Simulation summary

Compound; System; Method; Remark; Harmonic wavenumber [cm-1]
low-cristobalite SiO2(101) (single-silanol coverage: 4.9 nm⁻²); band of the Hf-N stretch of NH bonded to C and Hf (one mode per cell) at the reacting site after the step O-HfCl3* + MeNH2 → O-HfCl2(NHMe)* + HCl (earlier: HfCl4 binds at O-H and loses Cl as HCl), computational cell 1.6 nm² in area; rev-vdW-DF2; "such values missed their lab check in r2SCAN+rVV10; the product may have lower forms; less sure, as it couples to atoms that were held"; 464